First-principles data

We ran r2SCAN on UV2O8 (uranyl metavanadate) [Pmmn] and found that its crystal density is 5.48 g/cm3, its signed distance to the hull of all other phases (positive above) is 68 meV/atom and its energy of cohesion is 6.13 eV per atom. When UV2O8 (orthorhombic, Pnma) is measured, the density is 4.43 g/cm³ (experimental density).